{"formula": "tetragonal ScZrSi", "sg": "P4/nmm", "xc": "MACE-MPA-0 (machine-learned potential)", "GH [GPa]": 47.61, "VRH-averaged elastic modulus E [GPa]": 121.9, "elastic stiffness c11 [GPa]": 132.3, "elastic stiffness c12 [GPa]": 90.96, "elastic stiffness c13 [GPa]": 52.30, "elastic stiffness c33 [GPa]": 176.7}
{"formula": "hexagonal Sc2AuAl3", "sg": "P63/mmc", "xc": "PET-OMAD-S (machine-learned potential)", "GH [GPa]": 57.84, "VRH-averaged elastic modulus E [GPa]": 144.3, "elastic stiffness c11 [GPa]": 172.3, "elastic stiffness c12 [GPa]": 47.46, "elastic stiffness c13 [GPa]": 61.96, "elastic stiffness c33 [GPa]": 170.8}
{"formula": "tetragonal GaAl2P2Sb", "sg": "I-4m2", "xc": "GGA-PBEsol", "GH [GPa]": 39.40, "VRH-averaged elastic modulus E [GPa]": 100.0, "elastic stiffness c11 [GPa]": 133.5, "elastic stiffness c12 [GPa]": 29.08, "elastic stiffness c13 [GPa]": 53.66}
{"formula": "triclinic K2SeSO8", "sg": "P1", "xc": "r²SCAN", "GH [GPa]": 10.36, "VRH-averaged elastic modulus E [GPa]": 26.46, "ΔE_mix vs. P-1 KSO4 and P-1 KSeO4 [meV atom⁻¹]": 2.782, "Poisson's ratio (Voigt–Reuss–Hill average)": 0.277, "isotropic aggregate VP [km s⁻¹]": 3.502, "transverse sound velocity vt of the polycrystalline aggregate [km s⁻¹]": 1.946}
{"formula": "tetragonal Zr3Ni4Bi2Sb2", "sg": "I-42m", "xc": "SevenNet-0 (machine-learned potential)", "GH [GPa]": 35.86, "VRH-averaged elastic modulus E [GPa]": 96.75, "elastic stiffness c11 [GPa]": 176.5, "elastic stiffness c12 [GPa]": 76.67, "elastic stiffness c13 [GPa]": 74.90, "elastic stiffness c33 [GPa]": 157.8}
{"formula": "PdAuAgIn", "sg": "I-4m2", "xc": "PET-MAD-S 1.6 (machine-learned potential)", "GH [GPa]": 25.41, "VRH-averaged elastic modulus E [GPa]": 70.68, "elastic stiffness c11 [GPa]": 134.0, "elastic stiffness c12 [GPa]": 81.24, "elastic stiffness c13 [GPa]": 106.1, "elastic stiffness c33 [GPa]": 123.7}
{"formula": "trigonal Ru5Ir2Ni3", "sg": "P3m1", "xc": "MACE-MPA-0 (machine-learned potential)", "GH [GPa]": 152.6, "VRH-averaged elastic modulus E [GPa]": 389.0, "elastic stiffness c11 [GPa]": 564.5, "elastic stiffness c12 [GPa]": 205.4, "elastic stiffness c13 [GPa]": 162.9, "elastic stiffness c33 [GPa]": 433.4}
{"formula": "orthorhombic Zr2Ru2Ir3Rh", "sg": "Fmmm", "xc": "MACE-MPA-0 (machine-learned potential)", "GH [GPa]": 117.4, "VRH-averaged elastic modulus E [GPa]": 302.5, "ω_max(Γ) of the simulation cell [cm^-1]": 195.7, "ΔE_mix vs. P4/mmm ZrRuIr2 and P4/mmm ZrRuRh2 [meV atom⁻¹]": -0.488, "Poisson's ratio (Voigt–Reuss–Hill average)": 0.288, "isotropic aggregate VP [km s⁻¹]": 5.309}
{"formula": "monoclinic NiPt7Al4", "sg": "Pm", "xc": "PET-OMat-S (machine-learned potential)", "GH [GPa]": 66.36, "VRH-averaged elastic modulus E [GPa]": 178.8, "ω_max(Γ) of the simulation cell [cm^-1]": 333.1, "ΔE_mix vs. Pnma Pt2Al and Pnma Ni2Al [meV atom⁻¹]": -9.653, "Poisson's ratio (Voigt–Reuss–Hill average)": 0.347, "isotropic aggregate VP [km s⁻¹]": 4.407}
{"formula": "monoclinic In2AlGa5Te4S4", "sg": "Cm", "xc": "PET-OMAD-S+D3(BJ) (machine-learned potential)", "GH [GPa]": 19.28, "VRH-averaged elastic modulus E [GPa]": 49.28, "ω_max(Γ) of the simulation cell [cm^-1]": 366.5, "ΔE_mix vs. P3m1 InGa3Te2S2 and P3m1 InAl3Te2S2 [meV atom⁻¹]": -13.99, "Poisson's ratio (Voigt–Reuss–Hill average)": 0.278}
{"formula": "Bi4As4Se8TeS3", "sg": "Pm", "xc": "MACE-MPA-0+D3(BJ) (machine-learned potential)", "GH [GPa]": 12.81, "VRH-averaged elastic modulus E [GPa]": 31.91, "ω_max(Γ) of the simulation cell [cm^-1]": 275.2, "ΔE_mix vs. R-3m BiAsSe2Te and R-3m BiAsSe2S [meV atom⁻¹]": 6.321, "Poisson's ratio (Voigt–Reuss–Hill average)": 0.246}
{"formula": "tetragonal Ag6SnSO8", "sg": "I41/amd", "xc": "MACE-MPA-0 (machine-learned potential)", "GH [GPa]": 18.11, "VRH-averaged elastic modulus E [GPa]": 48.89, "elastic stiffness c11 [GPa]": 75.82, "elastic stiffness c12 [GPa]": 47.45, "elastic stiffness c13 [GPa]": 42.26, "elastic stiffness c33 [GPa]": 74.25}
{"formula": "TiIn3Al4N8", "sg": "P3m1", "xc": "PET-OMat-S (machine-learned potential)", "GH [GPa]": 61.81, "VRH-averaged elastic modulus E [GPa]": 162.0, "elastic stiffness c11 [GPa]": 223.2, "elastic stiffness c12 [GPa]": 95.21, "elastic stiffness c13 [GPa]": 92.99, "elastic stiffness c33 [GPa]": 280.2}
{"formula": "tetragonal CaIrAl6", "sg": "P4/mmm", "xc": "SevenNet-0 (machine-learned potential)", "GH [GPa]": 21.22, "VRH-averaged elastic modulus E [GPa]": 58.69, "elastic stiffness c11 [GPa]": 122.6, "elastic stiffness c12 [GPa]": 54.44, "elastic stiffness c13 [GPa]": 71.25, "elastic stiffness c33 [GPa]": 115.0}
{"formula": "Co12Cu3Pd", "sg": "P-6m2", "xc": "PET-OMat-S (machine-learned potential)", "GH [GPa]": 74.79, "VRH-averaged elastic modulus E [GPa]": 196.2, "elastic stiffness c11 [GPa]": 296.3, "elastic stiffness c12 [GPa]": 141.5, "elastic stiffness c13 [GPa]": 94.78, "elastic stiffness c33 [GPa]": 311.0}
{"formula": "tetragonal Y5AuSe4", "sg": "I4/m", "xc": "SevenNet-l3i5 (machine-learned potential)", "GH [GPa]": 22.45, "VRH-averaged elastic modulus E [GPa]": 59.75, "elastic stiffness c11 [GPa]": 122.3, "elastic stiffness c12 [GPa]": 32.99, "elastic stiffness c13 [GPa]": 15.92, "elastic stiffness c33 [GPa]": 156.6}
{"formula": "orthorhombic Sc2CuSe", "sg": "Cmcm", "xc": "PET-OMAD-S (machine-learned potential)", "GH [GPa]": 39.49, "VRH-averaged elastic modulus E [GPa]": 102.9, "Poisson's ratio (Voigt–Reuss–Hill average)": 0.303, "isotropic aggregate VP [km s⁻¹]": 5.178, "transverse sound velocity vt of the polycrystalline aggregate [km s⁻¹]": 2.752, "elastic-constant Debye temperature TD [K]": 346.1}
{"formula": "tetragonal Si7C5Ge2", "sg": "I-4m2", "xc": "PET-OMAD-S (machine-learned potential)", "GH [GPa]": 89.51, "VRH-averaged elastic modulus E [GPa]": 225.9, "elastic stiffness c11 [GPa]": 254.7, "elastic stiffness c12 [GPa]": 84.61, "elastic stiffness c13 [GPa]": 120.3, "elastic stiffness c33 [GPa]": 267.9}
{"formula": "monoclinic HgS", "sg": "C2", "xc": "rVV10", "GH [GPa]": 13.29, "VRH-averaged elastic modulus E [GPa]": 33.83, "Poisson's ratio (Voigt–Reuss–Hill average)": 0.273}
{"formula": "triclinic AsP3", "sg": "P-1", "xc": "rVV10", "GH [GPa]": 18.81, "VRH-averaged elastic modulus E [GPa]": 47.43, "ΔH_mix from the Cmce end members P and As [meV atom⁻¹]": 20.76, "Poisson's ratio (Voigt–Reuss–Hill average)": 0.261}
{"formula": "La3IrAu", "sg": "Cmcm", "xc": "SevenNet-0 (machine-learned potential)", "GH [GPa]": 8.33, "VRH-averaged elastic modulus E [GPa]": 23.57, "Poisson's ratio (Voigt–Reuss–Hill average)": 0.415, "isotropic aggregate VP [km s⁻¹]": 2.557, "transverse sound velocity vt of the polycrystalline aggregate [km s⁻¹]": 0.973, "elastic-constant Debye temperature TD [K]": 105.2}
{"formula": "CrZn8", "sg": "I4/mmm", "xc": "SevenNet-0 (machine-learned potential)", "GH [GPa]": 2.86, "VRH-averaged elastic modulus E [GPa]": 8.45, "elastic stiffness c11 [GPa]": 74.43, "elastic stiffness c12 [GPa]": 71.33, "elastic stiffness c13 [GPa]": 62.01, "elastic stiffness c33 [GPa]": 85.57}
{"formula": "tetragonal La4Cu2O", "sg": "I4/mmm", "xc": "SevenNet-0 (machine-learned potential)", "remark": "doubtful: it relaxed to a cell whose proportions differ from the given one's by over 8%", "GH [GPa]": 13.91, "VRH-averaged elastic modulus E [GPa]": 38.40, "elastic stiffness c11 [GPa]": 92.27, "elastic stiffness c12 [GPa]": 56.60, "elastic stiffness c13 [GPa]": 34.20, "elastic stiffness c33 [GPa]": 65.11}
{"formula": "orthorhombic Sc2IrCrO8", "sg": "Cmmm", "xc": "MACE-MPA-0 (machine-learned potential)", "GH [GPa]": 60.46, "VRH-averaged elastic modulus E [GPa]": 161.3, "Poisson's ratio (Voigt–Reuss–Hill average)": 0.334}
{"formula": "NaAuC2", "sg": "P4/mmm", "xc": "HSEsol", "GH [GPa]": 26.09, "VRH-averaged elastic modulus E [GPa]": 67.04, "Poisson's ratio (Voigt–Reuss–Hill average)": 0.285}
{"formula": "monoclinic Co6Ga2Al4ZnIn", "sg": "C2/m", "xc": "PET-OMat-S (machine-learned potential)", "GH [GPa]": 73.70, "VRH-averaged elastic modulus E [GPa]": 188.3, "ω_max(Γ) of the simulation cell [cm^-1]": 362.0, "ΔE_mix vs. C2/m Co3GaAl2In and C2/m Co3GaAl2Zn [meV atom⁻¹]": 3.399, "Poisson's ratio (Voigt–Reuss–Hill average)": 0.277, "isotropic aggregate VP [km s⁻¹]": 5.939}
{"formula": "tetragonal NaAg4Cl5", "sg": "I4/mmm", "xc": "PET-MAD-S 1.6+D3(BJ) (machine-learned potential)", "GH [GPa]": 7.37, "VRH-averaged elastic modulus E [GPa]": 20.96, "elastic stiffness c11 [GPa]": 55.62, "elastic stiffness c12 [GPa]": 46.26, "elastic stiffness c13 [GPa]": 30.92, "elastic stiffness c33 [GPa]": 73.35}
{"formula": "orthorhombic La2TiMn3B4", "sg": "C222", "xc": "MACE-MPA-0 (machine-learned potential)", "GH [GPa]": 39.89, "VRH-averaged elastic modulus E [GPa]": 104.9, "ω_max(Γ) of the simulation cell [cm^-1]": 507.4, "Poisson's ratio (Voigt–Reuss–Hill average)": 0.315, "isotropic aggregate VP [km s⁻¹]": 4.882, "transverse sound velocity vt of the polycrystalline aggregate [km s⁻¹]": 2.539}
{"formula": "orthorhombic W3TaMo2Al2", "sg": "Pmm2", "xc": "PET-OMAD-S (machine-learned potential)", "GH [GPa]": 120.2, "VRH-averaged elastic modulus E [GPa]": 306.6, "ω_max(Γ) of the simulation cell [cm^-1]": 349.4, "ΔE_mix vs. Pmm2 W3Mo3Al2 and Pmm2 W3Ta3Al2 [meV atom⁻¹]": -5.076, "Poisson's ratio (Voigt–Reuss–Hill average)": 0.275, "isotropic aggregate VP [km s⁻¹]": 5.415}
{"formula": "tetragonal CsHBr2", "sg": "I4/mcm", "xc": "WC", "GH [GPa]": 5.63, "VRH-averaged elastic modulus E [GPa]": 14.59, "elastic stiffness c11 [GPa]": 18.59, "elastic stiffness c12 [GPa]": 10.79, "elastic stiffness c13 [GPa]": 8.11, "elastic stiffness c33 [GPa]": 17.17}
{"formula": "orthorhombic ordered GaP0.4Sb0.6", "sg": "Imm2", "xc": "GGA-PBEsol", "GH [GPa]": 37.77, "VRH-averaged elastic modulus E [GPa]": 94.13, "Poisson's ratio (Voigt–Reuss–Hill average)": 0.246, "Vickers hardness (empirical model) [GPa]": 5.703, "isotropic aggregate VP [km s⁻¹]": 4.647, "transverse sound velocity vt of the polycrystalline aggregate [km s⁻¹]": 2.697}
{"formula": "rhombohedral Cs3K2AgSb2", "sg": "R-3m", "xc": "GGA-PBEsol", "GH [GPa]": 8.19, "VRH-averaged elastic modulus E [GPa]": 20.88, "elastic stiffness c11 [GPa]": 30.14, "elastic stiffness c12 [GPa]": 10.59, "elastic stiffness c13 [GPa]": 4.71}